With rev-vdW-DF2 with HSE06 band edges, we obtain for the Al interstitial (Al_i) in rhombohedral barium metatitanate [R3m] (μi = μi(pure element) for every species) (remark: a lower state may be missing; not checked against measurements) an energy of defect formation with the Fermi level at the gap centre of -0.61 eV and an equilibrium charge state for a mid-gap Fermi level of 3 e. With r2SCAN with HSE06 band edges, we obtain for Zn on Hf's site in HfSiO4 [I41/amd] (with the pure elements as reservoirs) (remark: not checked against measurements) an energy of defect formation with the Fermi level at the gap centre of 7.55 eV and an equilibrium charge state for a mid-gap Fermi level of -2 e. With r2SCAN+rVV10 with HSE06 band edges, we obtain for a substitutional Zr impurity at the As site (Zr_As) in diarsenic triselenide [C2/m] (4i Wyckoff site, 6 Se neighbours, mean distance 2.68 Å, chemical potentials set to the elemental phases) (remark: not checked against measurements) an energy of defect formation with the Fermi level at the gap centre of -3.94 eV and an equilibrium charge state for a mid-gap Fermi level of 1 e. With r2SCAN with HSE06 band edges, we obtain for a substitutional Gd impurity at the Hf site (Gd_Hf) in monoclinic hafnium(IV) oxide (μi = μi(pure element) for every species) (remark: the guest's 4f shell is frozen; not checked against measurements) an energy of defect formation with the Fermi level at the gap centre of 1.32 eV and an equilibrium charge state for a mid-gap Fermi level of -1 e. Calculations on Mg on Al's site in YAl3N4 [Cm] (an ordered alloy, on the 2a site with 4 N neighbours at a mean 1.95 Å, with the pure elements as reservoirs) with r2SCAN with HSE06 band edges (remark: not checked against measurements) yield an energy of defect formation with the Fermi level at the gap centre of 1.51 eV and an equilibrium charge state for a mid-gap Fermi level of -1 e. Calculations on Ta on W's site in 2H-WSe2 [P63/mmc] (with the pure elements as reservoirs) with DFT-HSE06 (remark: a hybrid suits this metal reservoir poorly; not checked against measurements) yield an energy of defect formation with the Fermi level at the gap centre of -1.45 eV, an equilibrium charge state for a mid-gap Fermi level of -1 e, an E_form at the VBM (q = 0) of -0.86 eV and an E_form at the VBM (q = -1) of -0.69 eV. With r2SCAN with HSE06 band edges, we obtain for a substitutional Nb impurity at the Ge site (Nb_Ge) in ordered Ge0.25Si0.75 [P-4m2] (ordered alloy, chemical potentials referenced to the elemental phases) (remark: not checked against measurements) an energy of defect formation with the Fermi level at the gap centre of 3.05 eV and an equilibrium charge state for a mid-gap Fermi level of 0.00 e. Calculations on Au on Ga's site in zinc-blende GaAs [F-43m] (with the pure elements as reservoirs) with DFT-HSE06 (remark: not checked against measurements) yield an energy of defect formation with the Fermi level at the gap centre of 2.25 eV, an equilibrium charge state for a mid-gap Fermi level of -1 e, an E_form at the VBM (q = 0) of 2.41 eV, an E_form at the VBM (q = -1) of 2.92 eV and an E_form at the VBM (q = -2) of 3.73 eV. With rev-vdW-DF2 with HSE06 band edges, we obtain for a substitutional B impurity at the In site (B_In) in ordered In0.75Al0.25As [P-43m] (ordered alloy, chemical potentials referenced to the elemental phases) (remark: not checked against measurements) an energy of defect formation with the Fermi level at the gap centre of 1.34 eV and an equilibrium charge state for a mid-gap Fermi level of 0.00 e. With r2SCAN+rVV10 with HSE06 band edges, we obtain for a substitutional Cu impurity at the Bi site (Cu_Bi) in rhombohedral dibismuth tritelluride (μi = μi(pure element) for every species) (remark: not checked against measurements) an energy of defect formation with the Fermi level at the gap centre of 1.10 eV and an equilibrium charge state for a mid-gap Fermi level of -2 e. With r2SCAN with HSE06 band edges, we obtain for Re on Mg's site in MgO [Fm-3m] (with the pure elements as reservoirs) (remark: not checked against measurements) an energy of defect formation with the Fermi level at the gap centre of 5.86 eV and an equilibrium charge state for a mid-gap Fermi level of 2 e. With rev-vdW-DF2 with HSE06 band edges, we obtain for the Ta interstitial (Ta_i) in zinc blende gallium monophosphide (μi = μi(pure element) for every species) (remark: a lower state may be missing; not checked against measurements) an energy of defect formation with the Fermi level at the gap centre of 4.30 eV and an equilibrium charge state for a mid-gap Fermi level of 1 e. Calculations on the Cl interstitial (Cl_i) in wurtzite beryllium monoxide [P63mc] (μi = μi(pure element) for every species) with rev-vdW-DF2 with HSE06 band edges (remark: a lower state may be missing; the guest may have taken a host atom's site; not checked against measurements) yield an energy of defect formation with the Fermi level at the gap centre of 9.76 eV and an equilibrium charge state for a mid-gap Fermi level of 1 e. With r2SCAN with HSE06 band edges, we obtain for interstitial Mo in alpha-Al2O3 [R-3c] (with the pure elements as reservoirs) (remark: a lower state may be missing; an unsure finite-size correction; the guest may have taken a host atom's site; not checked against measurements) an energy of defect formation with the Fermi level at the gap centre of 8.31 eV and an equilibrium charge state for a mid-gap Fermi level of 3 e. With DFT-HSE06, we obtain for a substitutional O impurity at the N site (O_N) in ordered Sc0.125Al0.875N [Cm] (ordered alloy, 2a site coordinated by 3 Al and 1 Sc at an average distance of 1.92 Å, chemical potentials set to those of the pure elements) (remark: a lower state may be missing; not checked against measurements) an energy of defect formation with the Fermi level at the gap centre of -2.71 eV, an equilibrium charge state for a mid-gap Fermi level of 1 e, an E_form at the VBM (q = +1) of -5.40 eV, an E_form at the VBM (q = 0) of -0.61 eV and an E_form at the VBM (q = -1) of 4.41 eV. Calculations on a substitutional H impurity at the S site (H_S) in 3R-moly disulfide (site 3a, first shell 3 × Mo at 2.40 Å on average, μi = μi(elemental)) with DFT-HSE06 (remark: not checked against measurements) yield an energy of defect formation with the Fermi level at the gap centre of 2.53 eV, an equilibrium charge state for a mid-gap Fermi level of -1 e, an E_form at the VBM (q = +1) of 2.48 eV, an E_form at the VBM (q = 0) of 2.59 eV and an E_form at the VBM (q = -1) of 3.20 eV. With rev-vdW-DF2 with HSE06 band edges, we obtain for a substitutional P impurity at the Ge site (P_Ge) in zinc blende Ge0.5Si0.5 (μi = μi(pure element) for every species) (remark: not checked against measurements) an energy of defect formation with the Fermi level at the gap centre of 0.17 eV and an equilibrium charge state for a mid-gap Fermi level of 1 e. Calculations on a substitutional P impurity at the Ta site (P_Ta) in B-ditantalum pentoxide (μi = μi(pure element) for every species) with DFT-HSE06 (remark: a hybrid suits this metal reservoir poorly; not checked against measurements) yield an energy of defect formation with the Fermi level at the gap centre of 3.73 eV, an equilibrium charge state for a mid-gap Fermi level of 0.00 e, an E_form at the VBM (q = 0) of 3.73 eV and an E_form at the VBM (q = -2) of 12.39 eV. Calculations on the Ru interstitial (Ru_i) in fluorite calcium difluoride (μi = μi(pure element) for every species) with r2SCAN with HSE06 band edges (remark: a lower state may be missing; not checked against measurements) yield an energy of defect formation with the Fermi level at the gap centre of 5.24 eV and an equilibrium charge state for a mid-gap Fermi level of 1 e. With DFT-HSE06, we obtain for the Cl interstitial (Cl_i) in ordered InAs0.25P0.75 [P-43m] (ordered alloy, chemical potentials referenced to the elemental phases) (remark: a lower state may be missing; not checked against measurements) an energy of defect formation with the Fermi level at the gap centre of 1.09 eV, an equilibrium charge state for a mid-gap Fermi level of 1 e, an E_form at the VBM (q = +1) of 0.52 eV and an E_form at the VBM (q = -1) of 2.38 eV. Calculations on a substitutional Na impurity at the Sn site (Na_Sn) in tetragonal rutile tin(IV) oxide (μi = μi(pure element) for every species) with r2SCAN with HSE06 band edges (remark: not checked against measurements) yield an energy of defect formation with the Fermi level at the gap centre of 7.65 eV and an equilibrium charge state for a mid-gap Fermi level of -1 e. With rev-vdW-DF2 with HSE06 band edges, we obtain for Sb on Li's site in ferroelectric LiNbO3 [R3c] (with the pure elements as reservoirs) (remark: an unsure finite-size correction; not checked against measurements) an energy of defect formation with the Fermi level at the gap centre of 1.32 eV and an equilibrium charge state for a mid-gap Fermi level of 4 e. With rev-vdW-DF2 with HSE06 band edges, we obtain for Pb on Bi's site in Aurivillius-phase SrBi2Ta2O9 [Cmc21] (with the pure elements as reservoirs) (remark: not checked against measurements) an energy of defect formation with the Fermi level at the gap centre of 0.66 eV and an equilibrium charge state for a mid-gap Fermi level of -1 e. With DFT-HSE06, we obtain for a substitutional Sc impurity at the La site (Sc_La) in A-type lanthanum sesquioxide (μi = μi(pure element) for every species) (remark: a hybrid suits this metal reservoir poorly; not checked against measurements) an energy of defect formation with the Fermi level at the gap centre of 0.28 eV, an equilibrium charge state for a mid-gap Fermi level of 0.00 e, an E_form at the VBM (q = +2) of -1.69 eV, an E_form at the VBM (q = 0) of 0.28 eV, an E_form at the VBM (q = -1) of 5.18 eV and an E_form at the VBM (q = -2) of 10.15 eV. Calculations on a substitutional Fe impurity at the Zn site (Fe_Zn) in zinc blende ZnSe (μi = μi(pure element) for every species) with r2SCAN with HSE06 band edges (remark: not checked against measurements) yield an energy of defect formation with the Fermi level at the gap centre of 1.20 eV and an equilibrium charge state for a mid-gap Fermi level of 0.00 e. With rev-vdW-DF2 with HSE06 band edges, we obtain for a substitutional Ta impurity at the Ga site (Ta_Ga) in IGZO [R3m] (μi = μi(pure element) for every species) (remark: not checked against measurements) an energy of defect formation with the Fermi level at the gap centre of -3.65 eV and an equilibrium charge state for a mid-gap Fermi level of 2 e. With r2SCAN+rVV10 with HSE06 band edges, we obtain for a substitutional Y impurity at the Cd site (Y_Cd) in greenockite (cadmium monosulfide) (μi = μi(pure element) for every species) (remark: not checked against measurements) an energy of defect formation with the Fermi level at the gap centre of -3.43 eV and an equilibrium charge state for a mid-gap Fermi level of 1 e. With rev-vdW-DF2 with HSE06 band edges, we obtain for the Ti interstitial (Ti_i) in wurtzite aluminium nitride [P63mc] (μi = μi(pure element) for every species) (remark: a lower state may be missing; not checked against measurements) an energy of defect formation with the Fermi level at the gap centre of 6.10 eV and an equilibrium charge state for a mid-gap Fermi level of 2 e. With r2SCAN with HSE06 band edges, we obtain for a substitutional Ru impurity at the Y site (Ru_Y) in trigonal yttrium oxide fluoride (μi = μi(pure element) for every species) (remark: not checked against measurements) an energy of defect formation with the Fermi level at the gap centre of 9.92 eV and an equilibrium charge state for a mid-gap Fermi level of 0.00 e. With DFT-HSE06, we obtain for a substitutional Ca impurity at the Zr site (Ca_Zr) in zirconium(IV) oxide [P42/nmc] (μi = μi(pure element) for every species) (remark: a hybrid suits this metal reservoir poorly; not checked against measurements) an energy of defect formation with the Fermi level at the gap centre of 3.38 eV, an equilibrium charge state for a mid-gap Fermi level of -2 e, an E_form at the VBM (q = 0) of 6.23 eV and an E_form at the VBM (q = -2) of 9.12 eV. Calculations on Hf on Y's site in cubic Y2O3 [Ia-3] (on the 24d site with 6 O neighbours at a mean 2.28 Å, with the pure elements as reservoirs) with r2SCAN with HSE06 band edges (remark: a lower state may be missing; not checked against measurements) yield an energy of defect formation with the Fermi level at the gap centre of -0.56 eV and an equilibrium charge state for a mid-gap Fermi level of 1 e. Calculations on a substitutional Cd impurity at the C site (Cd_C) in 4H-carborundum (substitution at the 2b Wyckoff site, 4-fold coordinated by silicon, mean distance 1.88 Å, chemical potentials set to those of the pure elements) with rev-vdW-DF2 with HSE06 band edges (remark: not converged with the cell's size; not checked against measurements) yield an energy of defect formation with the Fermi level at the gap centre of 9.25 eV and an equilibrium charge state for a mid-gap Fermi level of 1 e.